Computed values

Calculations on LaFeSi (No. 129) with r²SCAN yield an energy of formation of -0.48 eV/atom.

With r²SCAN, we obtain for Sc₂Fe₃Si (No. 194) an energy of formation of -0.43 eV/atom.